First-principles data

crystal & case & method & partial charge on Ce from IAO population analysis [e] & mean intrinsic atomic orbital charge per oxalate ligand [e] & partial charge on the hydroxide ligand from intrinsic atomic orbital analysis [e] & mean IAO partial charge on the H₂O ligands [e] & highest IAO charge on any H atom [e] & Nα − Nβ on Ce \\
\hline
[Ce(C₂O₄)₂(OH)(H₂O)₂]2- (solvent: water) & distorted capped trigonal prismatic, doublet, ligand bound by 4 carboxyl O; ligand, in any protonation state: oxalate & ωB97M-V/SMD//B3LYP-D4 with no outer waters & 1.42 & -1.51 & -0.54 & 0.07 & 0.425 & 1.01 \\